{"formula": "the gas-phase ion-pair formation e⁻ + W(NtBu)2(NMe2)2 → W(NtBu)2(NMe2)⁺ + NMe2⁻ + e⁻", "xc": "PBE0-D3(BJ)//ωB97X-D3(BJ)", "remark": "not checked against measurements", "thermodynamic threshold (T = 0 K) [eV]": 9.65}
{"formula": "gas-phase ion-pair formation e⁻ + Ru(NMe2)2 → Ru(NMe2)⁺ + NMe2⁻ + e⁻", "xc": "PBE0-D3(BJ)//ωB97X-D3(BJ)", "remark": "not checked against measurements; a ground state's spin is unsure", "thermodynamic threshold (T = 0 K) [eV]": 9.08}
{"formula": "the gas-phase dissociative ionization e⁻ + SiMe(CF3) → SiMe⁺ + CF3 + 2 e⁻", "xc": "PBE0-D3(BJ)//ωB97X-D3(BJ)", "remark": "not checked against measurements", "thermodynamic threshold (T = 0 K) [eV]": 10.04}
{"formula": "gas-phase dissociative ionization e⁻ + GaMe → Ga⁺ + CH3 + 2 e⁻", "xc": "r2SCAN-D4//ωB97X-D3(BJ)", "remark": "not checked against measurements", "thermodynamic threshold (T = 0 K) [eV]": 8.66}